DFT results

α-diplatinum silicide (evaluated at temperature T = 600 K) was studied in DFT-r2SCAN, where its median group speed of heat-carrying modes in the direction of best heat conduction equals 1.8 km/s and its median lifetime of phonons carrying heat along the best-conducting direction equals 5.7 ps.

Within DFT-r2SCAN, Ba2(C3O3N3)(OCN) (No. 2) (evaluated at temperature T = 300 K) is found to have a median group speed of heat-carrying modes in the direction of best heat conduction of 2.0 km/s and a median lifetime of phonons carrying heat along the best-conducting direction of 5.5 ps.

Bi2AsS2 (No. 12) (evaluated at temperature T = 300 K) was studied in r²SCAN+rVV10, where its median group speed of heat-carrying modes in the direction of best heat conduction equals 1.3 km/s and its median lifetime of phonons carrying heat along the best-conducting direction equals 13 ps.

TmPS (No. 62) (evaluated at temperature T = 600 K) was studied in DFT-r2SCAN, where its median group speed of heat-carrying modes in the direction of best heat conduction equals 1.8 km/s and its median lifetime of phonons carrying heat along the best-conducting direction equals 5.3 ps.

Within r²SCAN+rVV10, MgPSeS2 (C2/m) (at 300 K) is found to have a median group speed of heat-carrying modes in the direction of best heat conduction of 2.7 km/s and a median lifetime of phonons carrying heat along the best-conducting direction of 17 ps.

AsSeI (P21/c) (at 300 K) was studied in r²SCAN+rVV10, where its median group speed of heat-carrying modes in the direction of best heat conduction equals 1.2 km/s and its median lifetime of phonons carrying heat along the best-conducting direction equals 6.9 ps.

Within r²SCAN+rVV10, Mn3PSe8 (No. 166) (evaluated at temperature T = 600 K) is found to have a median speed of the phonons responsible for heat conduction along the hardest heat-flow direction of 1.3 km/s and a median heat-carrier lifetime in the least thermally conductive direction of 30 ps.

MgTeO4 (No. 65) (evaluated at temperature T = 600 K) was studied in DFT-r2SCAN, where its median group speed of heat-carrying modes in the direction of best heat conduction equals 3.7 km/s and its median lifetime of phonons carrying heat along the best-conducting direction equals 3.8 ps.

Within r²SCAN+U, AgFe(CO3)2 (No. 148) (evaluated at temperature T = 600 K) is found to have a median group speed of heat-carrying modes in the direction of best heat conduction of 2.0 km/s and a median lifetime of phonons carrying heat along the best-conducting direction of 2.2 ps.

CdCl2-type cadmium bromide (evaluated at temperature T = 300 K) was studied in r²SCAN+rVV10, where its median speed of the phonons responsible for heat conduction along the hardest heat-flow direction equals 1.1 km/s and its median heat-carrier lifetime in the least thermally conductive direction equals 38 ps.

Within r²SCAN+rVV10, Ba2HOAt (No. 12) (evaluated at temperature T = 300 K) is found to have a median speed of the phonons responsible for heat conduction along the hardest heat-flow direction of 1.0 km/s and a median heat-carrier lifetime in the least thermally conductive direction of 11 ps.

AlSiTe3 (P-31m) (at 300 K) was studied in r²SCAN+rVV10, where its median speed of the phonons responsible for heat conduction along the hardest heat-flow direction equals 1.3 km/s and its median heat-carrier lifetime in the least thermally conductive direction equals 52 ps.